DFT results

(110)-oriented Ba3In2O6 surface in I4/mmm, against: water by band alignment in G0W0 (on r2SCAN's bands) → CBM energy above the H⁺/H₂ redox level at pH 7 (G₀W₀) -0.42 eV, hole driving force for water oxidation (G0W0, pH 7) 1.68 eV, G0W0 min(HER margin, OER margin) at pH = 7 -0.42 eV
(001)-oriented inverse spinel MgIn2O4 surface in P4122, against: water by band alignment in G0W0 (on r2SCAN's bands) (remark: about 0.4 eV less on a face of like energy) → CBM energy above the H⁺/H₂ redox level at pH 7 (G₀W₀) -0.02 eV, G₀W₀ minimum band-edge margin for overall water splitting at neutral pH on the lowest-energy surface -0.02 eV